Computed values

Q: What does RPBE give for substitutional S on the Sc site at the Al3Sc(111)/Ru(0001) coincidence interface (one impurity atom per 0.87 nm², near-coincidence match of 3:13 surface cells, in-plane rotation 16.1°, misfit accommodated by straining the ruthenium 2.7% and 2.7%) (remark: not checked against measurements; an idealized interface, with no sites tried inside the Ru)?
A: The E_seg,min (from a substitutional site in bulk Al3Sc, negative if bound) is -1.21 eV.

Q: What does r²SCAN+rVV10 give for S substituting for Al at the coincidence interface of Al3Sc(111) with two sheets of graphene (substituting on the most compressed Al site, one solute atom per 0.87 nm², matched at 3:16 surface cells, rotated by 30°, graphene strained by 1.8% and 1.8%) (remark: not checked against measurements; an idealized interface, with no sites tried inside the graphene)?
A: The E_seg relative to a substitutional site in bulk Al3Sc (negative if bound) is -0.87 eV.